DFT results

Compound & Symmetry & System & Method & Remark & Result \\
\hline
baddeleyite-type hafnium oxide & - & Pb incorporated on the Hf sublattice (PbHf), spin-polarized, total moment 0 μB at charge state 0 and 1 μB at charge state -1 & HISS & one charge is never the lowest (negative U); such values missed their lab check & full width at half maximum of the emission band at 0 K for electron capture at charge 0 0.65 eV \\
β-Si3N4 & P63/m & Zr on Si's site, net spin 1 μB at charge -1 and 0 μB at charge -2 & DD-r2SCAN & such values missed their lab check & PL band width W(0 K) for hole capture by the -2 state 0.75 eV \\
Si (silicon) & - & substitutional Mn (MnSi), spin-polarized, total moment 3 μB at charge state 0 and 4 μB at charge state -1 & HSE06 & may be a broken-symmetry spin state; such values missed their lab check & full width at half maximum of the emission band at 0 K for electron capture at charge 0 0.10 eV; PL band width W(0 K) for hole capture by the -1 state 0.10 eV \\
4H-silicon carbide & P6$_3$mc & interstitial Pt atom (Pt$_\text{i}$), spin-polarized, total moment 1 μB at charge state +1 and 0 μB at charge state 0 & HISS & such values missed their lab check & full width at half maximum of the emission band at 0 K for electron capture at charge +1 0.44 eV; PL band width W(0 K) for hole capture by the 0 state 0.33 eV \\
low quartz (silica) & - & S incorporated on the O sublattice (SO), spin-polarized, total moment 1 μB at charge state +1 and 0 μB at charge state 0 & r2SCAN & such values missed their lab check & full width at half maximum of the emission band at 0 K for electron capture at charge +1 0.63 eV \\